At the r2SCAN+rVV10 level, C6H14N8O4S2 (C2/c, #15) shows a mean Bader charge (C) of 1.47 e, a mean Bader charge (H) of 0.51 e, a mean Bader charge (O) of -1.29 e, a mean Bader charge (N) of -1.34 e and a mean Bader charge (S) of -0.03 e.

At the r2SCAN level, the aluminum ruthenium oxide AlRu2O6 (P321, #150) shows a mean Bader charge (Al) of 2.59 e, a mean Bader charge (Ru) of 2.03 e and a mean Bader charge (O) of -1.11 e.

According to r2SCAN+rVV10, the Ca-Pt-Al compound Ca2PtAl (R3m, #160) has a mean Bader charge (Ca) of 1.12 e, a mean Bader charge (Pt) of -3.44 e and a mean Bader charge (Al) of 1.20 e.

According to r2SCAN, the lanthanum bismuth oxide LaBiO3 (R-3, #148) has a mean Bader charge (La) of 2.13 e, a mean Bader charge (Bi) of 1.85 e and a mean Bader charge (O) of -1.32 e.

According to r2SCAN+rVV10, InSb2Te (P4/mmm, #123) has a mean Bader charge (In) of 0.62 e, a mean Bader charge (Sb) of -0.03 e and a mean Bader charge (Te) of -0.55 e.

According to r2SCAN, the Ni-Rh-Cu compound Ni4RhCu4 (I4/mmm, #139) has a mean Bader charge (Ni) of 0.03 e, a mean Bader charge (Rh) of -0.33 e and a mean Bader charge (Cu) of 0.05 e.

At the r2SCAN level, the Hf-Pt-Au-Zn compound Hf3Pt2AuZn3 (P-62m, #189) shows a mean Bader charge (Hf) of 1.80 e, a mean Bader charge (Pt) of -2.04 e, a mean Bader charge (Au) of -1.40 e and a mean Bader charge (Zn) of 0.02 e.

At the r2SCAN level, the Y-Rh-In compound Y4RhIn (F-43m, #216) shows a mean Bader charge (Y) of 1.15 e, a mean Bader charge (Rh) of -2.78 e and a mean Bader charge (In) of -1.71 e.